Simulation summary

HfGe2O6 (space group C2/c), Sb-on-Ge substitution (SbGe) by r²SCAN with HSE06 band edges → charge-state transition level (+1/-1) referenced to the VBM 3.77 eV, charge-state transition level (+1/-1) under the CBM 2.19 eV
copper cadmium tin sulfide (Cu2CdSnS4) (space group Pmn2_1), Cd-on-Cu antisite defect (CdCu) by HSE06 → charge-state transition level (+1/0) referenced to the VBM 1.12 eV, charge-state transition level (+1/0) under the CBM 0.01 eV